crystal  symmetry  theory  result
ordered Mg0.375Hg0.625S  #160  hybrid DFT (HSE06)  computed smallest direct gap 1.260 eV
Sc2YAs3  #139  hybrid DFT (HSE06)  density of states within about 0.2 eV of the Fermi level 0.064 states/eV per atom